DFT results

[HSE06] a-Al₂O₃ on a-InGaZn₄O₇, Al atom (bonded to 5 O at 1.76 to 1.90 Å; 4.6 Å from the defect's centre; 3.3 Å into the amorphous Al2O3 from the other interface) at an O vacancy with added H (charge +3; 3.7 Å into the amorphous Al2O3 from the interface) in a stack (remark: one small model of the interface; includes a wider rearrangement of the stack; atoms move off their sites; the passivant doesn't stay bonded at the defect; a lower structure may be missing): aluminum partial atomic charge (IAO scheme, ground state) = 1.34 e